Calculations on polar orthorhombic (Pca21) ZrO2 with Ba on 9.38% of the cation sites and compensating vacancies on 4.69% of the O sites (stress-free, one quasi-random Zr29Ba3O61 cell) with r²SCAN+rVV10 (remark: not checked against measurements; the polar phase is strongly distorted) yield a mean optical permittivity of 4.91.
With rev-vdW-DF2, we obtain for adsorbed CH2CCHCCH2 on Mo(111) a shortest bond from adsorbate C to surface Mo of 2.06 Å and a longest C-C bond length within the adsorbate of 1.50 Å.